crystal & symmetry & case & theory & remark & result & observed \\
\hline
Be2Ge2P3Bi & C2 & - & TASK & - & hole effective mass m$_h$* harmonically averaged over directions 0.203 m_e & - \\
MgCu2SiS4 & Pmn21 & +1% biaxial strain in the (001) plane & HSE & - & maximum first-shell Mg–neighbour separation r$_{max}$ 2.491 Å & - \\
Li6AsSb & P-6m2 & - & HSEsol & - & computed band gap 0.82 eV & - \\
NaCrO$_2$ & C2/m & with the lattice vectors of InCrO$_2$ & PBEsol+DMFT & - & maximum long-time d-shell magnetic moment in the paramagnetic phase 2.912 μB; max. instantaneous d moment 3.059 μB & - \\
Ca$_2$GeS$_3$ & C2/c & - & DFT-LDA & - & transverse wave speed c$_T$ in a polycrystalline solid 3.344 km s⁻¹; Debye temperature from elastic constants 401.4 K & - \\
Mg$_3$VNi$_4$ & R-3m & - & SevenNet-0 (machine-learned potential) & - & ΔH$_f$ -0.13 eV/atom & - \\
NbMnFeGa & P-43m & - & GGA-PBEsol & without LO-TO splitting & top zone-centre optical mode 283 cm-1 & - \\
ScSb$_3$Se$_6$ & R-3m & biaxial ε$_∥$ = +1%, (0001) plane & rev-vdW-DF2 & - & strain energy 1.466 meV per atom; avg. in-plane stress (+ = tension) 0.902 GPa & - \\
CoPtNi$_2$Ag$_4$ & I4mm & - & HSE & doubtful & ΔH$_f$ 0.05 eV/atom & - \\
NaCaIrH$_6$ & P4$_2$/mmc & - & HSE & - & computed band gap 4.62 eV & - \\
RbAuF$_6$ & R-3 & biaxial ε$_∥$ = +1%, (0001) plane & MGGAC & - & computed minimum vertical band gap 3.235 eV & - \\
Y$_2$Cr$_2$B$_3$ & C2/m & - & r²SCAN & - & ΔH$_f$ -0.11 eV/atom & - \\
cubic SnTe & - & under uniaxial strain of -1.6% in the [001] direction & r²SCAN & doubtful: the gap is so narrow that the bands may be crossed or inverted & computed minimum vertical band gap 0.066 eV & unstrained SnTe (rock-salt, Fm-3m): band gap 0.3 eV (0 K, direct) \\
K$_2$MgCoH$_6$ & P-3m1 & under an applied pressure of 10 GPa & GGA-PBEsol & - & volume 10.4 Å^3/atom & - \\
Zr$_8$V & I4/mmm & - & HSE & not the ground state; doubtful & density of states within about 0.2 eV of the Fermi energy 1.151 states/eV per atom & - \\
Li$_2$ZnSi & F-43m & - & vdW-DF-cx & - & G$_{VRH}$ 46.05 GPa; Young's modulus (Voigt–Reuss–Hill average) 106.7 GPa; C11 89.93 GPa; C12 33.24 GPa; C44 63.76 GPa; ν$_H$ 0.159 & - \\